| compound | symmetry | system | method | remark | result | experimental value |
|---|---|---|---|---|---|---|
| Ga6ScY2 | No. 191 | - | optB88-vdW | - | volume 20.4 Å^3/atom | - |
| B3O6Sb | No. 5 | - | HSE06 | - | calculated bandgap energy 5.30 eV | - |
| HfTi2S5Se | P3m1 | - | HSE06+D3(BJ) | doubtful | calculated minimum direct energy gap 0.503 eV | - |
| Br2Cl4Rb2Zr | No. 87 | - | TASK | doubtful | effective mass of electrons 3.16 m0 | - |
| Ca3Pd2 | No. 71 | with the lattice vectors of Ca3Ag2 | HISS | - | calculated bandgap energy 0.00 eV | - |
| Hf2S | No. 194 | - | PBEsol | - | volume 18.9 Å^3/atom | - |
| Cd2Te5Zn3 | No. 119 | - | rVV10 | - | calculated minimum direct energy gap 0.516 eV | Cd0.4Zn0.6Te (alloy, zincblende, F-43m): optical gap 1.7 eV (film, direct, thermally evaporated, annealed at 400 C in Ar, UV-VIS-NIR spectroscopy) |
| OSr2Te | No. 129 | - | LDA | - | volume 25.5 Å^3/atom | - |
| NiRuW2 | No. 25 | - | SOGGA11 | without LO-TO splitting | top zone-centre optical mode 223 cm⁻¹ | - |
| H6PdPt | No. 148 | - | HSE06 | - | calculated bandgap energy 0.00 eV | - |
| TaTe4 | P4/mcc | +3.38% shear strain between [110] and [001] | BEEF-vdW | without LO-TO splitting | top zone-centre optical mode 172 cm⁻¹ | - |
| Cd2SnTe6Zn3 | No. 156 | - | HSE06 | - | E_f -0.48 eV/atom | - |